First-principles data

Formula	Symmetry	System	Theory	Formation energy [eV]
Sn₃ZnO₄	P-1, #2	neutral tin vacancy (site 2 of 3), 32-atom host supercell, chemical potentials taken from the elemental phases	PBE+D3(BJ)	2.45